First-principles data

Task: estimate the r2SCAN+rVV10 result for rock-salt MgO with 4 B for Mg and 2 Mg vacancies in 16 formula units (lowest arrangement found, stress-free, space group Cm) (remark: not checked against measurements; the rock-salt cell is partly reconstructed).
Answer: CN_eff(B) 3, largest boron shift from the ideal position 1.00 Å and largest oxygen shift from the ideal position 0.57 Å